DFT results

Crystal; Space group; Functional; Result
monoclinic Ba₂WPN₅; Pm, No. 6; r2SCAN; "density 5.54 g/cm³; energy above competing phases 22 meV/atom; cohesive energy 5.37 eV/atom"
SiSe; P-1; r2SCAN+rVV10; "density 3.58 g/cm³; energy above competing phases 27 meV/atom; cohesive energy 4.11 eV/atom"
monoclinic TaNbSb₂; C2/m, No. 12; r2SCAN+rVV10; "density 10.02 g/cm³; energy above competing phases 20 meV/atom"
LiCo3C; Pm-3m; r2SCAN; "density 6.11 g/cm³; energy above competing phases 180 meV/atom; cohesive energy 4.53 eV/atom; states at Fermi level 0.32 per eV per atom"
Mg2Ga2O3; C2/m; r2SCAN; "density 4.81 g/cm³; energy above competing phases 74 meV/atom; cohesive energy 4.66 eV/atom; states at Fermi level 0.06 per eV per atom"
Gd3TiO6; R3; r2SCAN+U; "density 7.35 g/cm³; energy above competing phases 102 meV/atom"
tetragonal TiMn₂Rh; P4mm, No. 99; r2SCAN; "density 7.48 g/cm³; energy above competing phases 22 meV/atom; cohesive energy 4.58 eV/atom; states at Fermi level 0.50 per eV per atom"
BaSrZrO4; P21/c; r2SCAN; "density 5.64 g/cm³; energy above competing phases 31 meV/atom; cohesive energy 6.37 eV/atom"